Computed values

tetragonal rutile stannic oxide, zinc incorporated on the tin sublattice paired with nitrogen incorporated on the oxygen sublattice, charge -2, spin 1/2, about C2v symmetry, nucleus: Sn with 5 O at 2.07 to 2.10 Å and 1 N at 2.08 Å, 2.08 Å from the atom with the most spin, mean of 2 alike
functional: r²SCAN on HSE06 geometries
remark: the isotropic part lacks core polarization
Fermi contact term of the ¹¹⁹Sn hyperfine interaction: 563 MHz
anisotropic ¹¹⁹Sn hyperfine coupling constant b (A∥ = a + 2b): 11.3 MHz